compound, space group, system, method, remark, result
SnGeO4, -, "(001) thin film, ~8 Å thick ({101} of the parent tetragonal lattice)", LAK, -, CBM depth below vacuum 6.07 eV
PdSeS, "P21/c, no. 14", -, PBEsol, -, unit-cell edge length a 5.591 Å; cell length b 5.687 Å; unit-cell parameter c 7.476 Å; β (conventional cell) 91.44 deg
beta-lithium antimonide(110) surface, -, 4.6 Å thick film, PBE, -, surface energy per unit area 0.50 J m⁻²
SnGe2SiO8, "Pmmm, no. 47", -, PBE, -, unit-cell edge length a 2.944 Å; cell length b 6.368 Å; unit-cell parameter c 6.431 Å; mass density 5.787 g cm⁻³; avg. NN distance r_NN 1.891 Å; mean interatomic distance between germanium and its 6 nearest neighbouring atoms 1.929 Å
zirconium vanadium silicide ZrVSi2, "Pmn21, no. 31", "(100) surface, 3.7 Å thick film", LDA, -, surface energy per unit area 2.21 J m⁻²
Na2Au, I4/mcm, "(101) surface, 4.3 Å film", r²SCAN+SOC, doubtful: it includes the strain energy of another functional's geometry, surface energy per unit area 0.39 J m⁻²
Li16Nb2N8O, R-3, "neutral N interstitial, 27-atom cell, from the pure elements", PBE, -, formation enthalpy 2.04 eV
PdNiGeSi(010) surface, "Pmc21, no. 26", 17.8 Å thick film, PBEsol, -, surface energy per unit area 1.85 J m⁻²